DFT results

At the r²SCAN+rVV10 level, Cs₈At₃Br₄ (C2/m) shows a mean Cs Bader volume of 46.1 Å3, a mean At Bader volume of 67.9 Å3 and a mean Br Bader volume of 52.6 Å3.
According to r2SCAN, FrPdAtO₆ (P312) has a mean Fr Bader volume of 41.8 Å3, a mean Pd Bader volume of 10.9 Å3, a mean At Bader volume of 12.2 Å3 and a mean O Bader volume of 15.9 Å3.